DFT results

Q: What does PET-OMat-S (machine-learned potential) give for tetragonal Ca-Zn-Ga compound CaZnGa6 [P4/mmm]?
A: The cell volume per atom is 20 Å³/atom.

Task: estimate the DFT (r2SCAN) result for orthorhombic Nb-Ni compound NbNi5 [Cmmm] (remark: doubtful: the average over energy may be far from the value at the Fermi level itself, and can even change the other way).
Answer: mean density of states in a window of roughly ±0.2 eV centred on EF 0.835 states/eV per atom

Task: estimate the rVV10 result for tetragonal indium gallium aluminum phosphide (InGa2AlP4) [I-42m].
Answer: computed band-gap energy 1.2 eV

Q: What does DFT (r2SCAN) give for NaLiNb2O4 [P-6m2] (2 + 2 superlattice)?
A: The cell volume per atom is 10 Å³/atom.

Q: What does optB86b-vdW give for Sc2STeSe [P2/m] (remark: doubtful: it includes the strain energy of another functional's geometry)?
A: The E_form is -1.6 eV/atom.

Q: What does hybrid DFT (HSE06) give for cubic Mg-Zn-Al compound MgZnAl [F-43m] (remark: without LO-TO splitting)?
A: The highest phonon wavenumber at q = 0 (without LO–TO splitting) is 237 1/cm.

Q: What does DFT (r2SCAN) give for Ca2InSbO6 [C2/m] (+1.6% biaxial strain in the (100) plane, other dimensions held) (remark: without LO-TO splitting)?
A: The highest phonon wavenumber at q = 0 (without LO–TO splitting) is 709 1/cm.

Q: What does rSCAN give for Fr2K2OBrCl [I4mm]?
A: The E_form is -1.7 eV/atom.

Task: estimate the hybrid DFT (HSE06) result for Hf3SnO8 [I-42m] (+3.6% biaxial strain in the (001) plane, other dimensions held).
Answer: computed direct gap Eg,dir 4.901 eV

Task: estimate the hybrid DFT (HSE06) result for Na3Ag3As2 [R-3m].
Answer: computed band-gap energy 0.8 eV

Task: estimate the HSE12s result for monoclinic copper tin gallium oxide (CuSn2GaO4) [C2/m] (+2% uniaxial strain parallel to [001]).
Answer: cell volume per atom 14 Å³/atom

Q: What does HSE06+D3 give for monoclinic GaSBr [C2/m] (with the lattice vectors of AlSBr)?
A: The computed band-gap energy is 3.6 eV.